Calculated properties

At the r2SCAN level, tetragonal Cd-Y-Ag compound CdY₂Ag [P4/mmm] ((001)-plane biaxial strain: +2.4%, cell clamped out of plane) shows a mean distance to the closest neighbouring atom of 3.216 Å, a shortest Ag–X distance (X in the first shell) of 3.193 Å and a distance from silver to the furthest atom in its first coordination sphere of 3.193 Å.
According to r2SCAN, orthorhombic Cu₂CdHfSe₂Te₂ [Fmm2] ((001)-plane biaxial strain: +1%, cell clamped out of plane) has a mean distance to the closest neighbouring atom of 2.546 Å, a shortest Hf–X distance (X in the first shell) of 2.544 Å and a distance from hafnium to the furthest atom in its first coordination sphere of 2.749 Å.
According to r2SCAN, Ba2AuCu [Amm2] (on the lattice of Ca2AuCu) has a mean distance to the closest neighbouring atom of 2.830 Å and a mean Ba-site bond distance (CN = 7) of 3.134 Å.
According to r²SCAN+rVV10, trigonal ZrHfS₃Te [P3m1] ((0001)-plane biaxial strain: +1%, cell clamped out of plane) has a mean distance to the closest neighbouring atom of 2.618 Å, a shortest Zr–X distance (X in the first shell) of 2.542 Å and a distance from zirconium to the furthest atom in its first coordination sphere of 2.542 Å.
According to r2SCAN, tetragonal La-Ti-Pt-Al compound LaTiPt₂Al [I4̄m2] (using the SrTiPt₂Al cell parameters) has a mean distance to the closest neighbouring atom of 2.721 Å and a mean La-site bond distance (CN = 16) of 3.411 Å.
At the r2SCAN level, Hf2WB2 [P4/mbm] (on the lattice of Ta2WB2) shows a mean distance to the closest neighbouring atom of 2.205 Å and a mean Hf-site bond distance (CN = 6) of 2.449 Å.
According to r2SCAN, monoclinic barium strontium calcium oxide (Ba₂SrCaO₄) [P2/m] ([100]–[010] shear strain: +5.4%) has a mean distance to the closest neighbouring atom of 2.545 Å, a shortest O–X distance (X in the first shell) of 2.471 Å and a distance from oxygen to the furthest atom in its first coordination sphere of 2.751 Å.
According to r2SCAN, cubic Ti-Ni-Ag compound Ti₂NiAg [Fm3̄m] (using the Sc₂NiAg cell parameters) has a mean distance to the closest neighbouring atom of 2.848 Å and a mean Ti-site bond distance (CN = 8) of 2.848 Å.
At the r2SCAN level, rhombohedral Ba₄N₂HBr [R3̄m] ((0001)-plane biaxial strain: +1.5%, cell clamped out of plane) shows a mean distance to the closest neighbouring atom of 2.922 Å, a shortest Br–X distance (X in the first shell) of 3.471 Å and a distance from bromine to the furthest atom in its first coordination sphere of 3.471 Å.
At the r2SCAN level, RbSrIrH6 [F-43m] (on the lattice of CsSrIrH6) shows a mean distance to the closest neighbouring atom of 1.956 Å and a mean Rb-site bond distance (CN = 12) of 2.917 Å.
According to r2SCAN, tetragonal Ca-Sc-Ta-Au compound CaScTaAu₂ [I4̄m2] (using the CaScTaIr₂ cell parameters) has a mean distance to the closest neighbouring atom of 2.741 Å and a mean Au-site bond distance (CN = 5) of 2.614 Å.
According to r2SCAN, PbHg3ZnTe5 [R3m] (on the lattice of CdHg3ZnTe5) has a mean distance to the closest neighbouring atom of 2.760 Å and a mean Pb-site bond distance (CN = 4) of 3.068 Å.